DFT results

Formula	Space group	Theory	Remark	Result
Sn2CoSc	Cmcm	DFT-r2SCAN	-	mean Bader atomic volume of scandium 12.4 Å^3; mean Bader atomic volume of cobalt 16.2 Å^3; mean Bader atomic volume of tin 23.7 Å^3
ReLuRa2O6	Fm-3m	DFT-HSE06	-	theoretical minimum direct band gap 0.79 eV
MoInSrF6	P-31c	DFT-HSE06	-	theoretical E_g 3.66 eV
IrNiHf	Cmcm	DFT-r2SCAN	-	free-carrier plasma frequency 4.36 eV; rms Fermi velocity ⟨v_F²⟩^(1/2) 4.40 ×10⁵ m/s; interconnect figure of merit ρλ 12.2 ×10⁻¹⁶ Ω m²; ħω_p,min 4.25 eV; maximum Drude plasma frequency 4.54 eV; ρ_0λ along the best axis 11.6 ×10⁻¹⁶ Ω m²
Ga2Ni21B6	Fm-3m	DFT-r2SCAN	metallic, and in good metals electrons carry most of the heat	Pugh ratio (K/G) 2.63; longitudinal acoustic velocity 6.51 km s⁻¹; transverse elastic wave velocity v_t 3.27 km s⁻¹; Debye sound velocity v_D 3.67 km s⁻¹; Debye temperature T_D 513 K; κ_ph,min 1.6 W m-1 K-1
ZnGaAlSe4	I-4	DFT-r2SCAN	-	Pugh ratio (K/G) 1.62; longitudinal acoustic velocity 4.18 km s⁻¹; transverse elastic wave velocity v_t 2.43 km s⁻¹; Debye sound velocity v_D 2.70 km s⁻¹; Debye temperature T_D 278 K; κ_ph,min 0.60 W m-1 K-1
ScCmO4	P4/mmm	DFT-HSE06	-	theoretical E_g 0.00 eV
RbYbZrF7	Cmcm	DFT-r2SCAN	-	volume 16.7 Å^3/atom